Computed values

r2SCAN gives Al9P (space group Pmm2, orthorhombic) a mass per unit volume of 2.69 g/cm^3, a ΔE vs. competing phases of 31 meV/atom, a cohesive energy of 3.69 eV per atom and a density of states at the Fermi energy of 0.30 per eV per atom. r2SCAN predicts that SrInRuO5 (space group Fmmm, orthorhombic) has a formation energy from the elements of -1.71 eV per atom. r2SCAN gives Sm4EuNi3C (space group P21/m, monoclinic) a formation energy from the elements of -0.22 eV per atom. r2SCAN+rVV10 gives SbB2O3F3 (space group Cm, monoclinic) a V/N of 10.7 A^3/atom.